Formula, Case, Functional, Remark, Result
"amorphous mixed oxide of indium, gallium and zinc in the atomic proportions 2:1:2", "O atom (neighbours Ga at 1.81 Å (which has 3 O), Zn at 1.97 Å (4 O), In at 2.10 Å (6 O); 3.04 Å from the defect) at an O vacancy (charge +1; the missing O was bonded to 1 In, 1 Ga and 1 Zn; nearest metals Ga at 1.8 Å, Zn at 1.9 Å, In at 2.4 Å, Zn at 3.3 Å and Zn at 3.4 Å)", LAK on r²SCAN geometries, a learned potential made the glass; this form is never the stable one in HSE06, net s spin on the atom (in its PAW sphere) 0.004 electrons; net p spin on the atom (in its PAW sphere) 0.051 electrons
adsorbate-free Ir (111) facet, "C atom (bonded to 3 H and C; C-C 1.52 Å; 3.0 Å above the adsorbate-free surface's top heavy atom) of intact adsorbed AlEt3, surface coverage 0.98 nm⁻²", PBEsol ΔSCF on r²SCAN+rVV10 geometries, "not checked against measurements; partly dissociated, with a bond stretched by over 18%", "core-level C 1s binding-energy shift (relative to C bonded to 3 H and C in gaseous AlEt3, after adding the adsorbate-free surface's work function) -0.70 eV"
Ga₂O₃ with an amorphous structure, "O atom (neighbours Ga at 1.83 Å (which has 5 O), Ga at 1.83 Å (5 O), Ga at 1.95 Å (5 O)), non-defective cell, melt-quench realization 1, spectrum broadened by 1 eV, photon energies calibrated using the experimental ZnO peak", r²SCAN with a full core hole, such values missed their lab check; a learned potential made the glass, onset of the O K-edge absorption (where the cross-section reaches 0.25 Mb) 533.15 eV; centroid of the O K-edge absorption (over 528 to 548 eV) 539.37 eV; peak energy of the O K-edge absorption (1st of 4 peaks) 535.1 eV; peak energy of the O K-edge absorption (2nd of 4 peaks) 538.7 eV; peak energy of the O K-edge absorption (3rd of 4 peaks) 540.3 eV; peak energy of the O K-edge absorption (4th of 4 peaks) 545.6 eV
α-quartz silica, "(Hf_Si + Vac_O) complex, spin state with total moment 0 μB for defect charge 0 and 1 μB for defect charge -1", HISS, the same atoms are lower as another defect; such values missed their lab check, "relaxation energy (charge 0, from the geometry of charge -1) 1.09 eV; Huang Rhys factor (charge 0, from the geometry of charge -1) 25; effective phonon energy (charge 0, along the 0/-1 configuration coordinate) 34 meV; relaxation energy (charge -1, from the geometry of charge 0) 1.07 eV; Huang Rhys factor (charge -1, from the geometry of charge 0) 24; effective phonon energy (charge -1, along the 0/-1 configuration coordinate) 35 meV"
InGaZnO₄ with an amorphous structure, "O atom (neighbours Ga at 1.87 Å (which has 3 O), Ga at 1.91 Å (4 O), In at 2.21 Å (5 O); 1.79 Å from the defect) at an O vacancy holding one H (charge 0; as H on metal; the missing O was bonded to 3 In and 1 Ga; nearest metals Ga at 1.7 Å, In at 2.0 Å, In at 2.3 Å, In at 2.5 Å and Ga at 3.4 Å)", LAK on r²SCAN geometries, a learned potential made the glass; this form is never the stable one in HSE06, net s spin on the atom (in its PAW sphere) 0.008 electrons; net p spin on the atom (in its PAW sphere) 0.050 electrons
beta-silicon nitride, "(Al_Si + Oᵢ) complex, charge +1, spin 1, about C1 symmetry, nucleus: Si with 4 N at 1.71 to 1.77 Å, 1.77 Å from the atom with the most spin", HSE06, -, net spin on the atom (in its Voronoi cell) 0.001 electrons; net s spin on the atom (in its PAW sphere) -0.003 electrons; net p spin on the atom (in its PAW sphere) -0.006 electrons; net d spin on the atom (in its PAW sphere) 0.005 electrons
elementary step CCHCHCC* + * → CHCHC* + C2* on Ru(101̄5), -, harmonic transition-state theory on RPBE//rev-vdW-DF2, -, "log10 of the forward rate constant in s⁻¹ (200 °C) 3.4; log10 of the forward rate constant in s⁻¹ (300 °C) 5.1; log10 of the forward rate constant in s⁻¹ (400 °C) 6.4; log10 of the backward rate constant in s⁻¹ (300 °C, per site at unit coverages) 2.1"
bare (110) face of molybdenum, "H2O adsorbed on a full inhibitor layer of aniline (bound by aniline → C6H6N* + ½ H2; 2.6 per nm²), supercell area of 1.54 nm²", optB88-vdW//r²SCAN+rVV10, r2SCAN+rVV10 missed its lab check on layers' densities and losses, molecular adsorption energy (negative if bound) -0.29 eV
reaction [GaF(H₂O)₅]²⁺ ⇌ [GaF(OH)(H₂O)₄]⁺ + H⁺ in aqueous solution, -, ωB97M-V/SMD//B3LYP-D4 with no outer waters and a literature proton hydration energy, this method missed its lab check; the method's mean absolute error on like measurements is 4.1 log units, pKa at 25 °C -2.9; standard Gibbs energy of reaction at 25 °C -16.3 kJ/mol
clean Ru(0001) vs. SiOCH modelled as methylated a-SiO₂ with 2.8 Si-CH₃/nm² and 1.4 OH/nm², "initial uptake of RuO4 after the inhibitor butanal (100 Pa; a layer with a one-molecule gap in each cell wherever it stays), P_prec = 10 Pa", transition-state theory on r²SCAN+rVV10 (no better than guessing on published processes), "this method missed its lab check on sticking probabilities; first steps on ideal surfaces, not a film's selectivity; one patch of a glass that a learned potential made; the slab may have a lower form; this approach missed its lab check on selectivity; uptake on Ru(0001) may be too high; uptake on SiOCH may be too low", log10 of the uptake rate on Ru(0001) over that on SiOCH (150 °C) 13.2; log10 of the uptake rate on Ru(0001) over that on SiOCH (250 °C) 11.5; log10 of the uptake rate on Ru(0001) over that on SiOCH (350 °C) 10.2
amorphous HfO2 with 6.7 F per nm², "ligand transfer F* + HCOOH → HCOO* + HF, which hands HCOO to a top Hf atom (originally bonded to 5 F and 1 O), 1.19 nm² cell", ωB97M-V//r²SCAN+rVV10, "r2SCAN+rVV10 missed its lab check on barriers; a lower path may exist; one patch of a glass that a learned potential made; the barrier may be largely the molecule's release from another site; the surface is metastable, as it has a lower form", "activation barrier (from the adsorbed state) 1.15 eV; transition-state energy (relative to the separated reactants) -0.28 eV; reverse barrier (from the adsorbed products) 0.51 eV; overall barrier (largest rise from any state to a later one, desorption included) 1.28 eV"
O vacancy holding one H in amorphous Ga-Zn oxide (Ga:Zn = 1:2), "charge: +1, H–Ga bond: 1.55 Å, nearest O to H: 2.65 Å", r2SCAN, a learned potential made the glass; this method's wavenumbers just missed their lab check, highest harmonic wavenumber of H 1896 cm-1; Bader charge of H -0.37 e